orthorhombic TiSn3O8 in Immm by HSE06+D3 -> net magnetization 0.0 Bohr magnetons per atom
Heusler Ni2NbGa in Fm-3m by PBEsol -> net magnetization 0.0 Bohr magnetons per atom
hexagonal Nb3SeS3 in P6_3/m by r2SCAN+D4 -> net magnetization 0.0 Bohr magnetons per atom
tetragonal LaVO4 in I4_1/a by r²SCAN -> net magnetization 0.0 Bohr magnetons per atom
triclinic Ca16CeZr15O48 in P-1 by r2SCAN0 -> net magnetization 0.0 Bohr magnetons per atom
monoclinic Tl2BiSbTe4 in P2/m by r2SCAN+rVV10 -> net magnetization 0.0 Bohr magnetons per atom
α2-Ti3Al by r²SCAN -> net magnetization 0.0 Bohr magnetons per atom
Ba6Tb2Al4O15 in P2/c by r²SCAN (remark: 4f moments left out) -> net magnetization 0.0 Bohr magnetons per atom
hexagonal MgZr5In3 in P6_3/mcm by r²SCAN -> net magnetization 0.0 Bohr magnetons per atom
tetragonal HfRhCu2 in P4/mmm by r²SCAN -> net magnetization 0.0 Bohr magnetons per atom
tetragonal Rb8Na16Sb7PSe32 in I-42m by HSEsol -> net magnetization 0.0 Bohr magnetons per atom
orthorhombic Ba8Sr8Ca8Mo8O47S in Imm2 by r²SCAN -> net magnetization 0.0 Bohr magnetons per atom
Sc2Ni6Si in C2/m by r²SCAN -> net magnetization 0.0 Bohr magnetons per atom
L12 MgPt3 by r²SCAN -> net magnetization 0.0 Bohr magnetons per atom
monoclinic Ba8Ca8La8Bi7NbO48 in C2/m by r2SCANh -> net magnetization 0.0 Bohr magnetons per atom
monoclinic LaNb(PO4)2(SO4) in Cc by r2SCAN+rVV10 -> net magnetization 0.0 Bohr magnetons per atom
2H-TaS2 in P63/mmc by rev-vdW-DF2 -> net magnetization 0.0 Bohr magnetons per atom
trigonal PtTe2 in P-3m1 by rev-vdW-DF2 -> net magnetization 0.0 Bohr magnetons per atom
monoclinic BiSb7Te12 in C2/m by r2SCAN+D4 -> net magnetization 0.0 Bohr magnetons per atom
triclinic Cd7Zn8GeSe8S8 in P1 by r²SCAN -> net magnetization 0.0 Bohr magnetons per atom
cubic SrCuGa in P2_13 by r2SCAN+rVV10 -> net magnetization 0.0 Bohr magnetons per atom
monoclinic Tl2Te3 in C2/c by r2SCAN+rVV10 -> net magnetization 0.0 Bohr magnetons per atom
tetragonal double perovskite Sr2GaSbO6 by HSE06 -> net magnetization 0.0 Bohr magnetons per atom
tetragonal LaFeB in P4/nmm by r2SCAN+rVV10 -> net magnetization 0.0 Bohr magnetons per atom